Simulation summary

Zr$_5$Cu$_2$Al (space group I4/mmm), (100) slab, film thickness 6.4 Å / GGA-PBEsol / E$_{vac}$ − E$_F$: 3.77 eV
PdSbF6 (space group Fm-3m), (001) surface, 4.2 Å film / r2SCAN+SOC / E$_{vac}$ − E$_F$: 6.73 eV
TaCu$_2$Al (space group P4mm), (110) slab, film thickness 6.0 Å / GGA-PBEsol / E$_{vac}$ − E$_F$: 4.38 eV
TiMoTaC$_3$ (space group C2/m), (010) slab, film thickness 4.6 Å / GGA-PBEsol / E$_{vac}$ − E$_F$: 4.05 eV
SrCuO2, (100) film, about 9 Å thick / HSE / E$_{vac}$ − E$_F$: 2.66 eV
ordered MgZr$_{0.5}$Ti$_{0.5}$ (space group P4mm), (110) slab, film thickness 4.2 Å / DFT-LDA / E$_{vac}$ − E$_F$: 3.66 eV
NbWS$_2$Te$_2$, neutral S$_{Te}$ defect (next to 2 Nb and 1 W) in a sheet, cell size N$_{atoms}$ = 36 / GGA-PBEsol (remark: doubtful) / E$_{vac}$ − E$_F$: 4.97 eV
ScNiSi$_3$ (space group Cmmm), (100) slab, film thickness 3.8 Å / GGA-PBEsol / E$_{vac}$ − E$_F$: 4.69 eV
Ta$_7$Cr$_6$, (10$\bar{1}$1)-cut slab, approximately 8 Å thick / GGA-PBEsol / E$_{vac}$ − E$_F$: 4.21 eV
LaAgCu, (110) film, about 8 Å thick (on the ordered crystal's own axes) / HISS / E$_{vac}$ − E$_F$: 2.41 eV
Mg4In3 (space group P63/m), (0001) surface, 7.9 Å film / GGA-PBEsol / E$_{vac}$ − E$_F$: 3.83 eV
PbSnTe$_2$ (space group R$\bar{3}$m), (11$\bar{2}$0) slab, film thickness 11.2 Å / GGA-PBEsol / E$_{vac}$ − E$_F$: 4.36 eV
sodium ozonide (space group Imm2), (100) slab, film thickness 9.3 Å / r²SCAN (remark: doubtful: the cells may differ in a second way, such as a distortion that only some of them made, so their differences needn't come from the stated change) / E$_{vac}$ − E$_F$: 5.45 eV
Ta$_4$Ru (space group I4/m), (100) slab, film thickness 7.2 Å / r2SCAN+D3(BJ) / E$_{vac}$ − E$_F$: 3.87 eV
CaNiSb$_2$ (space group P4/nmm), (100) slab, film thickness 10.8 Å / mBEEF / E$_{vac}$ − E$_F$: 4.33 eV
AuAl$_8$ (space group I4/mmm), (100) slab, film thickness 8.5 Å / WC / E$_{vac}$ − E$_F$: 3.91 eV
BaRh2GeP (space group I4mm), (100) surface, 4.0 Å film / GGA-PBEsol / E$_{vac}$ − E$_F$: 4.22 eV
CaAu$_2$In (space group P6$_3$/mmc), (10$\bar{1}$0) slab, film thickness 8.1 Å / optB88-vdW / E$_{vac}$ − E$_F$: 4.05 eV
SrCd$_2$, (110)-cut slab, approximately 11 Å thick / GGA-PBEsol / E$_{vac}$ − E$_F$: 3.13 eV
Hf$_2$Te$_3$ (space group R$\bar{3}$), (11$\bar{2}$0) slab, film thickness 10.3 Å / r2SCAN+SOC / E$_{vac}$ − E$_F$: 4.53 eV
platinum monoboride (space group P$\bar{3}$m1), (11$\bar{2}$0) slab, film thickness 4.6 Å / r2SCAN+SOC / E$_{vac}$ − E$_F$: 5.23 eV
TiTa2 (space group I4/mmm), (110) surface, 7.0 Å film / PBEsol+SOC / E$_{vac}$ − E$_F$: 4.84 eV
CrNi$_5$Zn$_4$ (space group P4/mmm), (110) slab, film thickness 5.5 Å / HSE (remark: doubtful: the cells may be in different spin or electronic states, so their differences needn't come from the stated change) / E$_{vac}$ − E$_F$: 4.49 eV
Ta$_4$Nb$_3$ (space group R$\bar{3}$m), (0001) slab, film thickness 19.8 Å / v2-sregTM / E$_{vac}$ − E$_F$: 4.07 eV